ZrRu2N3 (Immm) was studied in MACE-MPA-0 (machine-learned potential), where its heat of formation equals -0.22 eV atom⁻¹.